| compound | theory | remark | refractive index at 633 nm |
|---|---|---|---|
| amorphous In37Hf25Ga20Zn18 oxide | r2SCAN with HSE06's shift | a learned potential made the glass | 2.025 |
| SiN0.333 glass (mass density 2.448 g cm⁻³) | r2SCAN with HSE06's shift | a learned potential made the glass; this method failed a lab check: refractive index | 3.581 |
| amorphous Zn54In34Si12 oxide | r2SCAN with HSE06's shift | a learned potential made the glass | 1.986 |
| amorphous Sn46In27Zr27 oxide | r2SCAN with HSE06's shift | a learned potential made the glass | 2.095 |
| IGZO glass (In:Ga:Zn = 55:33:12) | r2SCAN with HSE06's shift | a learned potential made the glass | 2.051 |
| IGTO glass (In:Ga:Sn = 38:35:27) | r2SCAN with HSE06's shift | a learned potential made the glass | 2.034 |
| amorphous Zn56Sn33Al11 oxide | r2SCAN with HSE06's shift | a learned potential made the glass | 2.007 |
| (Al0.85La0.15)2O3 glass | r2SCAN with HSE06's shift | a learned potential made the glass | 1.741 |
| In-Sn-Ge-O glass (cation ratio In:Sn:Ge = 59:24:17) | r2SCAN with HSE06's shift | a learned potential made the glass | 2.078 |
| IGZO glass (Zn:In:Ga = 80:15:5) | r2SCAN with HSE06's shift | a learned potential made the glass | 2.125 |
| In-Al-Sn-O glass (cation ratio In:Al:Sn = 61:29:10) | r2SCAN with HSE06's shift | a learned potential made the glass | 1.979 |
| IGTO glass (Sn:Ga:In = 70:15:15) | r2SCAN with HSE06's shift | a learned potential made the glass | 2.065 |
| In-Al-Zr-O glass (cation ratio In:Al:Zr = 59:23:18) | r2SCAN with HSE06's shift | a learned potential made the glass | 2.018 |
| Sn-In-Zn-Ga-O glass (cation ratio Sn:In:Zn:Ga = 42:27:25:6) | r2SCAN with HSE06's shift | a learned potential made the glass | 2.079 |
| Zn/Hf-doped In2O3 glass (18 cation % Zn and 6 cation % Hf) | r2SCAN with HSE06's shift | a learned potential made the glass | 2.133 |
| Zn-In-Sn-Ga-O glass (cation ratio Zn:In:Sn:Ga = 40:28:25:7) | r2SCAN with HSE06's shift | a learned potential made the glass | 2.083 |
| Ge-doped Ga2O3 glass (5 cation % Ge) | r2SCAN with HSE06's shift | a learned potential made the glass | 1.886 |
| SiN1.174 glass (mass density 2.934 g cm⁻³) | r2SCAN with HSE06's shift | a learned potential made the glass; this method failed a lab check: refractive index | 2.237 |
| IGZO glass (Zn:Ga:In = 46:30:24) | r2SCAN with HSE06's shift | a learned potential made the glass | 2.037 |
| amorphous In57Ga43 oxide | r2SCAN with HSE06's shift | a learned potential made the glass | 2.025 |
| amorphous Si53C33H14 at 2.418 g/cm³ | r2SCAN with HSE06's shift | a learned potential made the glass; this method failed a lab check: refractive index | 3.117 |
| Si0.393B0.607:H glass (39 at.% H, mass density 2.020 g cm⁻³) | r2SCAN with HSE06's shift | a learned potential made the glass; this method failed a lab check: refractive index | 3.251 |
| In-Sn-Si-O glass (cation ratio In:Sn:Si = 51:28:21) | r2SCAN with HSE06's shift | a learned potential made the glass | 1.933 |
| SiN0.852 glass (mass density 2.725 g cm⁻³) | r2SCAN with HSE06's shift | a learned potential made the glass; this method failed a lab check: refractive index | 2.559 |
| ITO glass (Sn:In = 72:28) | r2SCAN with HSE06's shift | a learned potential made the glass | 2.103 |
| amorphous Si48H29N23 at 2.464 g/cm³ | r2SCAN with HSE06's shift | a learned potential made the glass; this method failed a lab check: refractive index | 2.875 |
| amorphous Zn52Ga48 oxide | r2SCAN with HSE06's shift | a learned potential made the glass | 1.935 |
| IGZO glass (Zn:In:Ga = 56:39:5) | r2SCAN with HSE06's shift | a learned potential made the glass | 2.144 |
| Zn-In-Ga-Si-O glass (cation ratio Zn:In:Ga:Si = 36:31:22:11) | r2SCAN with HSE06's shift | a learned potential made the glass | 1.955 |
| In-Sn-Ge-O glass (cation ratio In:Sn:Ge = 52:36:12) | r2SCAN with HSE06's shift | a learned potential made the glass | 2.063 |
| Zn-Sn-Hf-In-O glass (cation ratio Zn:Sn:Hf:In = 39:28:25:8) | r2SCAN with HSE06's shift | a learned potential made the glass | 2.032 |
| amorphous In58Sn26Zn16 oxide | r2SCAN with HSE06's shift | a learned potential made the glass | 2.123 |